First-principles data

clean C54 TiSi2(001) surface, surface Ti atom (bonded to 7 Si, and to O of the adsorbate; level with the adsorbate-free surface's top heavy atom) beside reacted O3 (split into 3 × O (on Si and Ti)), 0.64 nm⁻² coverage by r2SCAN ΔSCF on r2SCAN+rVV10 geometries (remark: its lab check passed, but had no case like this; the thin slab distorts; the surface is metastable, as it has a lower form; its calibration, in a metal, may not carry over; other products may be lower) → Ti 2p3/2 binding energy (referenced to the Fermi level, calibrated to one measured line) 454.25 eV
Ru–Lu pair (neutral atoms, isolated), for the lowest state found, signed by the polarity of the lutetium end by scalar-relativistic r2SCAN → electric dipole moment μ(r = 1.4 Å) 1.90 D, electric dipole moment μ(r = 1.5 Å) 1.41 D, electric dipole moment μ(r = 1.6 Å) 1.04 D, electric dipole moment μ(r = 1.8 Å) 0.94 D, electric dipole moment μ(r = 2 Å) 1.04 D
hexagonal pentatitanium trisilicide in P63/mcm, no. 193, V_Si by RPBE + dilute-defect thermodynamics with r2SCAN vibrations (remark: the same calculation in r2SCAN missed its lab check on diffusion in compounds) → lg cd at thermal equilibrium, 400 °C, stoichiometric material, cd per lattice site -14.6, lg cd at thermal equilibrium, 400 °C, +0.2 at.% Si off stoichiometry, cd per lattice site -22.8, lg cd at thermal equilibrium, 400 °C, +0.2 at.% Ti off stoichiometry, cd per lattice site -9.5
the second transition state in the aqueous oxidation of the Ge-Si bond of Ge(SiH3)(OH)2-SiH3 (a cluster model of SiGe) by HOCl, 3 further explicit waters, etchant at 1 mol/L, multistep oxidation; at this point: H transfer by B3LYP-D4/C-PCM → Ge–Si(leaving group) distance 2.715 Å, imag. freq. (abs. value) 446 cm^-1